Relaxed structures from a DFT study of Ga on Si's site near the interface of amorphous SiO2 on amorphous InGaZnO4 (model 2)

They can include metastable forms and reference structures, such as a clean host or a free molecule. Learned potentials proposed many of the starting structures, and made any amorphous part.

A periodic cell (Ga41In40O300Si69Zn40, net moment 1 μB), relaxed in HSE06:
490
Lattice="11 11 0 -11 11 0 0 0 26.7144" pbc="T T T"
In -2.658 5.692 0.049
In 0.004 9.042 0.081
O -7.474 9.072 0.125
O 3.537 9.072 0.125
O -4.056 12.407 0.139
O 6.95 12.406 0.12
In -2.664 16.69 0.059
In -0.01 20.041 0.086
Zn -1.992 12.149 0.208
Zn 9.009 12.145 0.202
O -3.774 3.896 0.526
O -3.787 14.9 0.54
Zn -0.3 3.512 0.622
Zn -0.295 14.514 0.617
O -4.282 6.87 0.732
O 6.717 6.874 0.744
O -4.179 9.44 0.908
O 6.809 9.44 0.925
Zn -5.126 11.098 0.945
Zn 5.876 11.105 0.928
O -1.249 10.557 0.984
O 9.74 10.556 0.99
Ga -8.463 10.54 1.105
Ga 2.551 10.541 1.101
Zn 2.694 7.582 1.229
Zn 2.68 18.585 1.23
O -1.213 7.862 1.353
O -1.22 18.865 1.365
O -1.508 2.392 1.749
Zn 2.324 2.583 1.739
O 3.986 6.27 1.724
O -1.506 13.399 1.747
Zn 2.337 13.588 1.721
O 3.979 17.275 1.713
O 1.473 9.187 1.806
O -6.775 11.026 1.8
O 4.238 11.03 1.8
O 1.463 20.185 1.815
O 0.97 4.082 2.035
O 0.98 15.084 2.027
O -1.951 5.33 2.057
O 1.642 11.871 2.148
O -1.951 16.333 2.065
O -9.373 11.865 2.161
Zn -0.274 6.532 2.33
In -2.487 9.237 2.266
In 8.506 9.239 2.28
Zn -0.281 17.539 2.341
Zn -0.451 0.755 2.435
Zn -0.438 11.757 2.419
In -3.102 3.428 2.59
In -5.255 6.659 2.592
In 5.75 6.66 2.608
In -3.102 14.43 2.598
O 1.507 6.841 2.936
O 1.502 17.843 2.944
O -7.502 14.355 2.991
O 3.505 14.357 2.98
In 2.866 5.281 3.212
In 2.86 16.28 3.199
O -4.404 13.029 3.387
O 6.604 13.026 3.394
O -3.529 7.643 3.45
O 7.475 7.644 3.469
Ga -6.453 10.275 3.479
Ga 4.567 10.271 3.476
O -2.084 10.822 3.531
O 8.927 10.821 3.546
O -4.241 5.075 3.642
Ga 1.64 8.597 3.627
Ga 1.625 19.596 3.64
O -7.481 8.773 3.742
O 3.537 8.769 3.727
O -4.234 16.079 3.663
In 0.086 3.63 3.843
Ga -2.503 5.985 3.802
O -4.657 10.2 3.77
O 6.36 10.195 3.787
In 0.084 14.628 3.828
Ga -2.497 16.985 3.815
Zn -6.198 13.418 4.025
Zn 4.802 13.409 4.016
O 0.15 1.652 4.234
O 0.154 12.65 4.212
Zn -9.097 11.83 4.266
Zn 1.914 11.831 4.254
O -1.851 4.054 4.378
O 4.46 6.276 4.433
O -0.92 6.694 4.404
Ga -3.651 11.674 4.421
Ga 7.358 11.675 4.431
O -1.847 15.054 4.376
O 4.444 17.274 4.423
O -0.917 17.699 4.42
O -7.15 11.638 4.506
O 3.864 11.631 4.504
O 0.92 10.016 4.601
O 0.915 21.01 4.628
O 1.547 4.665 5.088
Zn -4.126 8.689 5.108
Zn 6.892 8.685 5.136
Zn -0.918 11.114 5.125
Zn 10.087 11.104 5.15
O 1.537 15.663 5.084
Ga 5.738 16.15 5.325
Ga -5.251 16.161 5.351
Ga -7.293 7.725 5.462
Ga 3.712 7.73 5.458
O 1.784 7.791 5.535
O -2.381 12.35 5.636
O -6.43 14.675 5.601
O 4.563 14.67 5.587
O 1.773 18.782 5.562
O 8.619 12.337 5.658
O -5.976 9.014 5.976
O 5.03 9.013 5.978
Ga 2.772 3.642 6.14
In 0.244 6.358 6.108
O -4.365 6.721 6.136
O 8.324 9.549 6.131
O -2.705 9.567 6.101
Ga 2.767 14.635 6.117
In 0.241 17.34 6.13
O 6.655 6.738 6.184
O -4.835 11.968 6.233
O 2.336 12.832 6.242
O 6.17 11.962 6.254
O -8.656 12.835 6.277
In -1.991 3.243 6.391
O -3.956 4.223 6.405
Ga 1.09 9.491 6.447
In -1.979 14.247 6.392
O -3.947 15.237 6.424
In -6.69 11.072 6.511
In 4.316 11.06 6.514
Ga 1.097 20.489 6.476
O -0.012 10.978 6.896
O -0.004 21.981 6.925
O 3.936 6.691 7.032
O 3.945 17.695 7.041
O -1.458 5.313 7.09
O -1.437 16.292 7.079
Ga -3.268 5.792 7.322
O -8.301 9.9 7.269
O 2.691 9.893 7.252
Zn -3.146 11.383 7.268
Zn 7.853 11.381 7.295
Zn -4.853 13.695 7.26
Zn 6.158 13.689 7.274
Ga 0.878 1.507 7.404
O -0.144 3.025 7.382
O -0.137 8.333 7.426
Ga 0.882 12.492 7.377
O -0.138 14.009 7.395
Ga -3.237 16.794 7.351
Zn -5.447 7.742 7.49
Zn 5.529 7.734 7.504
O -0.106 19.348 7.506
Ga -1.954 8.836 7.568
Ga -1.931 19.845 7.611
O 2.793 4.133 7.897
O 2.782 15.129 7.875
O -2.966 13.268 8.113
O 8.039 13.277 8.139
O 1.038 6.107 8.163
O 1.04 17.108 8.218
O -2.792 7.398 8.344
Ga 2.937 5.969 8.366
Ga 2.945 16.956 8.358
O -2.655 18.353 8.394
Zn -0.078 4.536 8.603
O -6.577 11.62 8.581
O 4.402 11.624 8.581
Zn 0.017 15.475 8.658
O -2.629 10.12 8.774
O 8.347 10.11 8.803
Zn 3.312 13.52 8.85
Zn -7.686 13.515 8.866
O 1.653 12.434 9.045
O -5.616 14.077 8.988
O 5.395 14.082 9
O -3.834 5.27 9.066
O -5.577 8.729 9.061
O 5.405 8.75 9.052
O -9.368 12.459 9.084
O -3.857 16.306 9.091
Ga 0.638 7.824 9.218
In -7.433 9.717 9.161
In 3.521 9.715 9.164
Ga 0.663 18.824 9.274
O 2.545 7.754 9.545
O 2.562 18.774 9.55
Ga -2.418 2.71 9.819
O 4.131 5.77 9.806
Ga -2.311 6.192 9.822
Ga -2.422 13.673 9.792
O 4.126 16.747 9.812
Ga -5.388 15.652 9.913
Ga 5.634 15.664 9.917
Ga -2.314 17.168 9.877
O 0.484 9.576 10.021
Zn -1.177 10.579 10.018
Zn 9.781 10.612 10.045
O -1.524 4.399 10.131
O -1.55 15.38 10.097
O 0.413 20.546 10.127
O -1.052 1.533 10.176
O -0.698 7.086 10.229
O -1.046 12.515 10.175
In -3.951 8.971 10.272
In 6.969 8.988 10.33
In -5.723 12.36 10.402
In 5.251 12.372 10.396
O -0.627 18.032 10.39
Ga 0.68 2.01 10.529
Ga 0.703 12.966 10.495
O -7.323 13.626 10.838
O 3.675 13.668 10.821
O 1.03 14.796 10.77
O 1.046 3.801 10.889
O -7.534 10.596 11.032
Ga 3.688 7.076 11.143
O 3.463 10.549 11.051
O -3.678 13.137 11.066
O 7.337 13.176 11.115
Ga 3.678 18.081 11.12
O -3.141 7.145 11.181
O -3.126 18.192 11.193
O -4.917 10.625 11.281
O 6.05 10.675 11.289
O -2.288 9.744 11.508
O 8.651 9.806 11.54
Ga 2.702 14.929 11.639
Ga 2.756 3.907 11.675
In -9.436 10.14 11.745
In 1.55 10.08 11.728
O -5.187 15.718 11.74
O 5.906 15.779 11.744
Zn -0.419 4.679 11.912
O -5.729 7.846 11.86
O 5.297 7.871 11.873
Zn -0.568 15.462 11.879
O 0.878 1.106 12.109
O 0.964 12.075 12.057
O 2.974 5.679 12.249
In -1.362 7.958 12.246
O -8.3 8.301 12.242
O 2.924 16.706 12.233
O 2.692 8.251 12.287
In -1.437 19.083 12.299
In -3.38 11.409 12.412
In 7.535 11.433 12.48
O -0.194 17.316 12.511
In -6.592 9.645 12.681
Zn -4.113 14.374 12.681
Zn 6.906 14.425 12.674
O -0.247 6.316 12.833
In -4.328 6.443 12.778
In 4.357 9.638 12.762
In -4.294 17.355 12.755
Zn 1.454 7.017 13.179
O -2.896 15.762 13.248
Zn 1.491 18.09 13.154
O 0.278 9.065 13.274
O 0.284 19.953 13.341
O 2.63 3.412 13.445
O 2.663 14.412 13.405
O -4.832 12.776 13.461
O 6.175 12.884 13.52
O -0.533 14.394 13.471
O -0.657 3.453 13.61
O -2.929 4.73 13.572
O -2.86 7.619 13.829
O -8.641 10.486 13.776
O 2.411 10.48 13.793
O -2.031 11.723 13.817
In 1.013 13.081 13.846
In 0.978 2.116 13.889
O 8.845 11.525 13.949
O -2.773 18.537 13.878
O 5.597 10.514 14.139
O -5.478 10.429 14.168
In 3.494 5.075 14.267
In 3.455 16.081 14.257
O -5.744 6.225 14.411
O 5.288 6.225 14.39
Si 1.1 9.849 14.469
Si 1.091 20.834 14.496
Si -1.819 4.079 14.585
Ga -1.802 15.101 14.617
Si -5.409 11.938 14.74
Si 5.611 12.005 14.768
O -10.892 11.03 14.997
O 0.137 11.054 14.992
O 2.142 17.531 15.025
O 2.184 6.486 15.072
Si -1.507 11.025 15.139
Si 9.484 10.871 15.234
O -6.845 12.536 15.217
O 4.159 12.525 15.257
O -2.637 2.96 15.425
Si -2.85 8.136 15.363
O -2.085 9.542 15.366
Si -2.829 19.014 15.43
O 9.068 9.345 15.509
O -3.02 14.123 15.542
O 4.016 8.249 15.559
O 1.658 2.463 15.731
Si -5.714 7.227 15.721
Si 5.293 7.255 15.674
O -6.993 8.213 15.651
O 6.584 8.183 15.748
O 1.411 8.886 15.72
O 1.655 13.444 15.7
O -1.154 5.004 15.759
O -4.412 8.134 15.815
O 1.431 19.923 15.774
O -0.898 15.993 15.927
Si 2.522 7.767 16.022
O -4.433 11.998 16.035
O 6.592 12.148 16.061
Si -7.815 13.417 16.135
Si 3.162 13.412 16.141
Si 2.496 18.758 16.058
O 3.911 3.983 16.159
O 3.865 14.989 16.151
O -1.825 11.895 16.443
O -2.126 7.243 16.478
Si 7.994 12.825 16.504
Si -3.129 12.858 16.502
O 9.15 11.705 16.564
O -2.331 18.023 16.571
O 5.069 6.256 16.924
O -5.908 6.204 16.958
Si -1.613 5.844 17.07
Si -1.531 16.75 17.177
Si 4.685 4.77 17.419
Si 4.653 15.727 17.423
O 2.568 7.536 17.602
O 2.496 18.476 17.633
O -7.812 12.956 17.668
O 3.165 12.978 17.681
O 5.925 14.87 17.825
O -2.781 5.082 17.889
O -5.018 14.991 17.863
O 7.991 13.432 17.998
O -3.181 13.275 18.069
O -2.562 15.884 18.077
O -0.46 6.173 18.154
O -0.441 17.318 18.234
O 0.771 0.797 18.421
O 0.761 11.805 18.418
Si -3.601 3.836 18.497
O 3.667 4.845 18.643
Si -3.576 14.748 18.568
O 3.662 15.81 18.665
Si -8.951 12.776 18.791
Si 2.027 12.791 18.802
Si 2.592 7.929 19.168
Si 2.589 18.915 19.191
O 1.436 3.188 19.273
O -1.116 9.793 19.254
O 1.413 14.201 19.287
O -1.107 20.795 19.287
O -7.996 9.456 19.416
O 2.998 9.466 19.428
Si -0.129 11.066 19.566
Si 10.882 11.07 19.579
Si -0.131 6.555 19.7
O 1.147 7.531 19.74
Si -0.117 17.596 19.787
O 1.182 18.545 19.861
O 3.666 7.062 19.985
O -8.072 12.074 19.959
O 2.907 12.086 19.97
O 3.697 18.051 19.966
O -3.647 3.868 20.104
Si 3.82 5.473 20.136
Si 3.818 16.463 20.146
O -3.677 14.778 20.175
O -1.044 1.159 20.364
O -1.282 7.444 20.432
O -1.054 12.147 20.357
O 0.148 5.158 20.488
Si -8.41 10.595 20.503
Si 2.576 10.604 20.509
O 0.14 16.17 20.534
O -1.255 18.474 20.545
Si -1.684 9.005 20.597
O -10.006 10.519 20.631
O 0.981 10.511 20.621
Si -1.671 20.03 20.646
Si 1.287 4.011 20.657
Si 1.274 15.019 20.676
O -5.728 16.268 20.732
O 5.268 16.256 20.745
O 2.674 4.771 21.019
O -3.272 9.059 20.964
O 7.737 9.092 20.987
O 2.668 15.775 21.034
Si -4.523 15.436 21.38
Si 6.503 15.446 21.357
O 1.019 2.904 21.802
O -1.155 9.991 21.829
Si -1.584 11.601 21.794
Si 9.421 11.632 21.808
O 1.01 13.898 21.808
O 9.855 10.029 21.866
O -7.762 10.444 21.943
O -3.201 11.541 21.91
O 7.803 11.573 21.924
O 3.225 10.454 21.951
O -3.618 5.458 22.219
Si -3.72 10.013 22.228
Si 7.281 10.045 22.246
O 5.879 14.25 22.241
O -3.647 16.457 22.238
O -5.308 9.879 22.324
O 5.692 9.907 22.322
O -5.182 14.27 22.273
O -0.941 1.573 22.947
O -0.943 12.53 22.94
Si -6.575 10.596 23
Si 4.419 10.612 23
Si 0.488 2.301 23.191
Si 0.47 13.286 23.19
O -1.364 4.982 23.408
O -2.175 7.388 23.369
O -6.141 12.1 23.37
O 4.849 12.12 23.361
O -1.383 16.007 23.412
O -2.217 18.407 23.378
Si -2.729 5.865 23.5
Si -2.754 16.878 23.509
Si -5.724 13.626 23.622
Si 5.301 13.638 23.597
O -3.121 9.72 23.714
O 7.873 9.751 23.735
O -9.608 12.24 24.036
O 1.391 12.239 24.032
O 0.504 3.508 24.248
O -7.077 14.349 24.195
O 3.956 14.383 24.17
O 0.459 14.494 24.244
O 0.939 6.029 24.297
O 0.937 17.013 24.297
Si -2.111 8.642 24.391
O -7.085 9.899 24.351
O 3.925 9.91 24.355
Si -2.126 19.656 24.401
Si -0.214 4.91 24.511
Si -0.231 15.91 24.51
O 6.449 13.804 24.739
O 3.228 7.359 24.797
O -4.573 13.802 24.759
O 3.22 18.354 24.799
O -3.465 5.608 24.882
O -0.68 9.139 24.862
O -3.479 16.616 24.898
O -0.685 20.137 24.864
Si 2.067 6.394 25.395
Si -6.99 8.659 25.365
Si 4.018 8.664 25.363
Si 2.061 17.387 25.395
O -5.412 8.311 25.467
O 5.595 8.313 25.469
Si 1.199 1.289 25.659
Si 3.447 3.533 25.723
Si 1.211 12.288 25.656
Si 3.464 14.537 25.699
O -2.828 8.143 25.788
O -2.829 19.16 25.805
O 2.77 4.982 25.916
O 2.773 15.977 25.908
O -0.781 4.919 26.05
O -0.791 15.919 26.051
O -0.225 1.843 26.181
O -0.209 12.839 26.194
O 2.376 13.393 26.245
O 2.355 2.394 26.27
O -9.465 10.836 26.269
O 1.551 10.835 26.262
Si -4.665 13.867 26.378
Si 6.349 13.868 26.357
Si -4.245 8.218 26.547
O 1.327 7.165 26.602
Si 6.752 8.22 26.559
O 1.318 18.157 26.601
O -6.262 14.167 26.675
O 4.753 14.169 26.652

A periodic cell (Ga41In40O300Si69Zn40, charge -1), relaxed in HSE06:
490
Lattice="11 11 0 -11 11 0 0 0 26.7144" pbc="T T T"
In -2.663 5.69 0.05
In -0.003 9.048 0.088
O -7.471 9.07 0.129
O 3.53 9.079 0.125
O -4.058 12.411 0.136
O 6.949 12.402 0.122
In -2.661 16.695 0.064
In -0.004 20.039 0.088
Zn 9.009 12.144 0.206
Zn -1.993 12.152 0.21
O -3.776 3.894 0.523
O -3.787 14.904 0.542
Zn -0.303 3.513 0.626
Zn -0.3 14.518 0.626
O -4.282 6.873 0.735
O 6.713 6.876 0.737
O -4.176 9.445 0.909
O 6.811 9.444 0.922
O -1.254 10.562 0.987
O 9.745 10.554 0.987
Zn -5.121 11.105 0.958
Zn 5.879 11.11 0.955
Ga -8.459 10.54 1.112
Ga 2.544 10.547 1.107
Zn 2.686 7.589 1.234
Zn 2.681 18.581 1.234
O -1.22 7.871 1.36
O -1.222 18.86 1.357
O -1.514 2.393 1.744
Zn 2.323 2.581 1.742
O 3.98 6.274 1.711
O -1.514 13.399 1.744
Zn 2.329 13.589 1.733
O 3.981 17.271 1.712
O 1.467 9.192 1.81
O -6.772 11.027 1.807
O 4.23 11.033 1.806
O 1.463 20.185 1.812
O 0.969 4.08 2.035
O 0.973 15.081 2.035
O -1.953 5.332 2.054
O -1.95 16.331 2.062
O -9.369 11.864 2.163
O 1.634 11.873 2.155
Zn -0.282 6.542 2.34
In -2.491 9.246 2.28
In 8.507 9.237 2.277
Zn -0.282 17.541 2.348
Zn -0.45 0.755 2.436
Zn -0.446 11.763 2.432
In -3.105 3.428 2.594
In -5.258 6.663 2.598
In 5.742 6.661 2.6
In -3.106 14.427 2.604
O 1.504 6.847 2.933
O 1.507 17.842 2.933
O -7.49 14.361 2.97
O 3.522 14.364 2.958
In 2.86 5.282 3.204
In 2.864 16.279 3.209
O -4.406 13.024 3.394
O 6.599 13.022 3.388
O -3.53 7.645 3.451
O 7.473 7.643 3.455
Ga -6.445 10.275 3.488
Ga 4.557 10.276 3.485
O -2.081 10.833 3.539
O 8.921 10.825 3.535
O -4.242 5.076 3.642
Ga 1.635 8.601 3.636
O -4.243 16.076 3.644
Ga 1.634 19.593 3.641
O -7.471 8.771 3.73
O 3.531 8.772 3.724
In 0.084 3.632 3.847
Ga -2.506 5.984 3.804
O -4.647 10.202 3.77
O 6.354 10.2 3.774
In 0.085 14.639 3.847
Ga -2.503 16.982 3.814
Zn -6.206 13.412 4.024
Zn 4.798 13.413 4.019
O 0.143 1.652 4.221
O 0.149 12.658 4.216
Zn -9.097 11.835 4.285
Zn 1.908 11.84 4.277
O -1.855 4.058 4.373
O 4.444 6.277 4.417
O -0.922 6.696 4.402
Ga -3.652 11.679 4.444
Ga 7.351 11.674 4.434
O -1.853 15.057 4.378
O 4.448 17.278 4.421
O -0.915 17.693 4.406
O -7.144 11.633 4.519
O 3.86 11.636 4.513
O 0.918 10.022 4.611
O 0.915 21.014 4.615
O 1.543 4.671 5.077
Zn -4.116 8.689 5.117
Zn 6.885 8.685 5.122
Zn -0.92 11.118 5.141
Zn 10.077 11.101 5.145
O 1.551 15.666 5.08
Ga -5.268 16.152 5.33
Ga 5.735 16.152 5.331
Ga -7.29 7.727 5.464
Ga 3.713 7.73 5.459
O 1.783 7.795 5.536
O 1.782 18.785 5.541
O 8.619 12.348 5.647
O -6.448 14.677 5.582
O 4.558 14.676 5.578
O -2.376 12.361 5.651
O -5.968 9.014 5.97
O 5.03 9.018 5.969
Ga 2.761 3.645 6.134
In 0.24 6.368 6.113
O -4.362 6.724 6.134
O 6.631 6.724 6.131
O -2.688 9.568 6.096
O 8.32 9.565 6.096
Ga 2.768 14.643 6.137
In 0.232 17.355 6.133
O -4.824 11.963 6.244
O 2.331 12.84 6.248
O 6.174 11.965 6.251
O -8.677 12.842 6.251
In -1.991 3.249 6.391
O -3.96 4.223 6.407
In -1.976 14.261 6.41
O -3.962 15.224 6.4
Ga 1.092 9.504 6.46
In -6.675 11.057 6.527
In 4.321 11.064 6.524
Ga 1.092 20.494 6.463
O -0.003 10.996 6.907
O -0.003 21.988 6.912
O 3.945 6.696 7.03
O 3.954 17.694 7.036
O -1.459 5.317 7.079
O -1.464 16.319 7.074
Ga -3.267 5.795 7.324
O -8.302 9.885 7.259
O 2.697 9.894 7.258
Zn -3.128 11.401 7.295
Zn 7.868 11.388 7.293
Zn -4.837 13.692 7.277
Zn 6.168 13.686 7.289
Ga -3.272 16.791 7.32
Ga 0.872 1.514 7.399
O -0.141 3.036 7.369
O -0.136 8.343 7.429
Ga 0.881 12.515 7.399
O -0.123 14.046 7.389
O -0.131 19.334 7.435
Zn -5.445 7.742 7.498
Zn 5.551 7.738 7.497
Ga -1.959 8.842 7.578
Ga -1.956 19.832 7.579
O 2.791 4.139 7.887
O 2.819 15.132 7.893
O -2.956 13.287 8.132
O 8.054 13.278 8.134
O 1.036 6.109 8.158
O 1.054 17.102 8.171
O -2.79 7.396 8.341
O -2.799 18.391 8.33
Ga 2.938 5.977 8.361
Ga 2.957 16.969 8.372
Zn -0.073 4.535 8.607
O -6.59 11.614 8.586
O 4.406 11.624 8.588
Zn 0.011 15.5 8.69
O -2.632 10.124 8.777
O 8.372 10.117 8.777
Zn -7.683 13.527 8.866
Zn 3.324 13.518 8.878
O 5.42 8.756 9.045
O -5.628 14.078 8.988
O 5.416 14.069 9.016
O -3.826 5.266 9.065
O -5.585 8.751 9.052
O -9.361 12.477 9.068
O 1.645 12.464 9.066
O -3.846 16.266 9.063
Ga 0.639 7.832 9.222
In -7.467 9.709 9.173
In 3.542 9.706 9.169
Ga 0.644 18.824 9.231
O 2.544 7.752 9.531
O 2.555 18.741 9.548
Ga -2.395 2.691 9.819
O 4.132 5.768 9.799
Ga -2.31 6.19 9.823
Ga -2.408 13.71 9.819
O 4.16 16.762 9.812
Ga -2.313 17.187 9.814
Ga -5.38 15.656 9.915
Ga 5.645 15.656 9.925
O 0.478 9.578 10.032
Zn -1.187 10.583 10.032
Zn 9.82 10.571 10.029
O 0.499 20.583 10.03
O -1.515 4.391 10.126
O -1.523 15.399 10.101
O -1.032 1.509 10.164
O -0.697 7.084 10.226
O -1.05 12.518 10.172
O -0.711 18.101 10.214
In -3.987 8.969 10.304
In 7.018 8.964 10.302
In 5.273 12.349 10.415
In -5.721 12.364 10.403
Ga 0.696 1.992 10.533
Ga 0.684 12.994 10.52
O -7.333 13.609 10.841
O 3.708 13.655 10.842
O 1.052 14.815 10.787
O 1.05 3.788 10.897
O -7.553 10.559 11.049
Ga 3.682 7.064 11.142
O 3.485 10.548 11.054
O 7.369 13.148 11.115
O -3.679 13.154 11.073
Ga 3.672 18.073 11.143
O -3.142 7.139 11.182
O -3.158 18.152 11.156
O -4.928 10.641 11.286
O 6.09 10.644 11.282
O -2.306 9.741 11.511
O 8.712 9.743 11.515
Ga 2.76 3.896 11.683
In 1.56 10.095 11.729
Ga 2.721 14.905 11.659
O -5.205 15.716 11.741
O 5.941 15.758 11.748
In -9.462 10.099 11.752
Zn -0.413 4.669 11.917
O -5.724 7.86 11.864
O 5.273 7.853 11.875
Zn -0.477 15.635 11.927
O 0.896 1.093 12.112
O 0.973 12.082 12.065
O 2.964 5.672 12.247
In -1.364 7.96 12.245
O 2.977 16.672 12.239
O 2.675 8.246 12.265
In -1.382 18.942 12.256
O 2.685 19.257 12.287
In -3.392 11.421 12.416
In 7.606 11.379 12.452
In -6.633 9.639 12.725
Zn -4.114 14.39 12.701
Zn 6.928 14.392 12.677
O -0.254 6.311 12.83
In -4.326 6.434 12.779
In 4.367 9.616 12.758
O -0.239 17.315 12.803
In -4.306 17.369 12.754
Zn 1.446 7.02 13.172
Zn 1.436 18.039 13.187
O 0.274 9.06 13.275
O -2.954 15.791 13.307
O 0.283 20.061 13.301
O -0.581 14.366 13.422
O 2.658 14.399 13.428
O 2.645 3.407 13.456
O -4.833 12.784 13.471
O 6.207 12.831 13.498
O -0.643 3.438 13.614
O -2.918 4.712 13.579
O -2.856 7.61 13.834
O -8.597 10.499 13.795
O 2.419 10.456 13.79
O -2.041 11.687 13.825
O -2.858 18.623 13.831
In 0.994 2.097 13.893
In 0.973 13.108 13.854
O 8.875 11.518 13.954
O -5.462 10.433 14.171
O 5.589 10.475 14.152
In 3.5 5.082 14.265
In 3.461 16.076 14.261
O -5.728 6.224 14.414
O 5.277 6.24 14.408
Si 1.102 9.844 14.467
Si 1.115 20.848 14.487
Si -1.807 4.06 14.589
Ga -1.784 15.129 14.599
Si -5.4 11.94 14.749
Si 5.628 11.973 14.753
O -10.86 11.04 15.031
O 0.14 11.05 14.991
O 2.185 6.491 15.066
Si -1.502 11.007 15.148
O 2.185 17.501 15.078
Si 9.512 10.857 15.238
O -6.837 12.532 15.232
O 4.183 12.519 15.243
O -2.629 2.947 15.433
Si -2.84 8.12 15.369
O -2.061 9.517 15.39
Si -2.833 19.018 15.397
O 9.085 9.335 15.523
O -2.992 14.117 15.53
O 4.017 8.253 15.592
O 1.664 2.469 15.737
Si -5.703 7.225 15.722
Si 5.297 7.26 15.698
O -6.972 8.223 15.657
O 1.408 8.886 15.725
O 1.664 13.408 15.706
O 1.44 19.902 15.746
O -1.138 4.982 15.766
O -4.399 8.128 15.829
O 6.593 8.178 15.804
Si 2.518 7.766 16.025
O -4.423 12.007 16.045
O -0.86 15.903 15.975
O 6.605 12.121 16.051
Si -7.809 13.419 16.138
Si 3.176 13.393 16.126
O 3.876 14.972 16.149
Si 2.517 18.757 16.062
O 3.913 3.985 16.163
O -2.123 7.216 16.482
O -1.82 11.879 16.452
Si 8.001 12.802 16.501
Si -3.11 12.864 16.495
O -2.297 17.973 16.474
O 9.165 11.693 16.567
O 5.065 6.255 16.946
O -5.903 6.196 16.956
Si -1.604 5.821 17.072
Si -1.517 16.733 17.159
Si 4.689 4.765 17.424
Si 4.654 15.72 17.418
O 2.544 7.519 17.606
O 2.517 18.51 17.644
O -7.809 12.959 17.674
O 3.181 12.962 17.672
O 5.924 14.865 17.837
O -2.768 5.055 17.894
O -5.015 14.982 17.864
O 7.98 13.406 17.998
O -3.154 13.29 18.065
O -2.572 15.917 18.087
O -0.457 6.16 18.162
O -0.449 17.34 18.225
O 0.775 0.797 18.426
O 0.768 11.797 18.413
Si -3.599 3.815 18.498
Si -3.567 14.758 18.561
O 3.672 4.829 18.653
O 3.659 15.815 18.658
Si -8.949 12.779 18.792
Si 2.038 12.782 18.787
Si 2.584 7.919 19.167
Si 2.598 18.924 19.203
O 1.43 3.19 19.275
O -1.114 9.789 19.253
O 1.424 14.192 19.278
O -1.101 20.794 19.293
O -7.985 9.462 19.445
O 2.994 9.457 19.424
Si -0.125 11.063 19.559
Si 10.885 11.071 19.582
Si -0.134 6.55 19.705
O 1.142 7.527 19.754
Si -0.114 17.599 19.776
O 1.186 18.549 19.862
O 3.661 7.055 19.983
O -8.074 12.084 19.968
O 2.912 12.078 19.962
O 3.699 18.05 19.979
O -3.641 3.852 20.107
Si 3.821 5.467 20.139
Si 3.82 16.46 20.14
O -3.676 14.781 20.172
O -1.045 1.159 20.365
O -1.288 7.441 20.433
O -1.052 12.143 20.352
O 0.145 5.155 20.5
Si -8.41 10.607 20.517
Si 2.577 10.598 20.503
O 0.148 16.167 20.513
Si -1.685 9.003 20.595
O -10.006 10.527 20.64
O 0.981 10.511 20.62
O -1.248 18.473 20.551
Si -1.667 20.027 20.649
Si 1.286 4.009 20.661
O 5.27 5.27 20.744
Si 1.279 15.014 20.663
O 5.273 16.247 20.736
O 2.673 4.768 21.025
O -3.273 9.06 20.963
O 7.741 9.09 20.99
O 2.672 15.767 21.028
Si -4.519 15.436 21.378
Si 6.506 15.439 21.353
O 1.018 2.899 21.803
O -1.155 9.989 21.828
Si -1.581 11.599 21.789
Si 9.421 11.632 21.809
O 1.009 13.897 21.8
O 9.855 10.03 21.869
O 3.228 10.448 21.944
O -3.199 11.541 21.909
O 7.802 11.573 21.923
O -7.766 10.465 21.961
O -3.618 5.455 22.216
Si -3.719 10.014 22.227
Si 7.283 10.044 22.246
O 5.879 14.249 22.243
O -3.644 16.455 22.24
O -5.309 9.885 22.322
O 5.694 9.903 22.324
O -5.175 14.267 22.273
O -0.944 1.573 22.948
O -0.941 12.53 22.934
Si -6.571 10.604 23.01
Si 4.418 10.61 22.997
Si 0.486 2.299 23.194
Si 0.472 13.288 23.184
O -1.366 4.982 23.408
O -2.177 7.387 23.369
O -6.13 12.103 23.385
O 4.847 12.118 23.355
O -1.377 16.013 23.41
O -2.218 18.411 23.376
Si -2.731 5.863 23.498
Si -2.75 16.88 23.51
Si -5.718 13.633 23.625
Si 5.3 13.636 23.597
O -3.122 9.718 23.713
O 7.875 9.755 23.736
O -9.61 12.239 24.037
O 1.39 12.241 24.03
O 0.502 3.508 24.247
O -7.073 14.356 24.194
O 3.956 14.38 24.17
O 0.462 14.496 24.236
O 0.937 6.03 24.298
O 0.942 17.014 24.295
Si -2.113 8.641 24.391
O -7.078 9.902 24.359
O 3.918 9.91 24.351
Si -2.124 19.658 24.402
Si -0.216 4.911 24.512
Si -0.227 15.911 24.509
O 6.448 13.797 24.739
O 3.224 7.362 24.799
O -4.566 13.813 24.761
O 3.226 18.357 24.798
O -3.467 5.605 24.88
O -0.682 9.139 24.863
O -3.471 16.618 24.9
O -0.683 20.135 24.865
Si 2.064 6.397 25.398
Si -6.985 8.659 25.37
Si 4.013 8.668 25.365
Si 2.066 17.389 25.394
O -5.407 8.311 25.47
O 5.591 8.32 25.468
Si 1.202 1.289 25.662
Si 3.448 3.536 25.722
Si 1.207 12.293 25.655
Si 3.464 14.536 25.7
O -2.828 8.142 25.789
O -2.833 19.164 25.803
O 2.767 4.984 25.913
O 2.778 15.979 25.905
O -0.785 4.918 26.049
O -0.787 15.92 26.049
O -0.222 1.843 26.183
O -0.213 12.845 26.189
O 2.372 13.396 26.243
O 2.357 2.396 26.265
O -9.457 10.837 26.27
O 1.545 10.84 26.264
Si -4.664 13.873 26.379
Si 6.348 13.863 26.358
O 1.322 7.169 26.601
Si -4.242 8.22 26.552
Si 6.749 8.225 26.557
O 4.753 14.165 26.649
O 1.323 18.159 26.597
O -6.261 14.172 26.672
